First-principles data

In2AlPSb2 (space group No. 156) by PET-OMAD-S (machine-learned potential) => C44 21.43 GPa, Poisson's ratio (Hill) 0.293, empirical Vickers hardness estimate 3.645 GPa, longitudinal wave speed c_L in a polycrystal 4.066 km s⁻¹, v_t (polycrystal) 2.201 km s⁻¹, θ_D from elastic constants 236.7 K
ordered Sn0.5Si0.5C (space group No. 160), +2.4% equibiaxial strain in (0001) by RPBE+D3 => lowest q = 0 optical phonon frequency ν_opt (minus sign if imaginary) 167.9 cm⁻¹
bcc Cs, +1.5% equibiaxial strain in (111) by SevenNet-l3i5 (machine-learned potential) (remark: doubtful: the result may have an error that comes from the set-up or the analysis) => strain energy per atom 0.000 meV/atom, average in-plane normal stress (+ tensile, − compressive) 0.000 GPa
ordered CdS0.5Se0.5 (space group No. 160) by Stillinger-Weber (force field) => mean atomic volume 26.2 Å³ per atom